SevenNet-l3i5 (machine-learned potential) run on InTaF6 (space group Fm-3m, no. 225) finished: lowest optical phonon at the zone centre (negative if imaginary) = 37.06 cm⁻¹
MACE-MPA-0 (machine-learned potential) run on BeCu2SnTe4 (space group I-4, no. 82) finished: lowest optical phonon at the zone centre (negative if imaginary) = 59.61 cm⁻¹
PET-OMat-S (machine-learned potential) run on Sr2MgZn (space group P4/mmm, no. 123), applied [100]–[001] shear of +1.12% finished: lowest optical phonon at the zone centre (negative if imaginary) = 73.77 cm⁻¹
HSE06 run on wolframite-type NiMoO4 (space group P2/c), -1% biaxial strain in the (001) plane (remark: not the ground state) finished: lowest optical phonon at the zone centre (negative if imaginary) = 102.7 cm⁻¹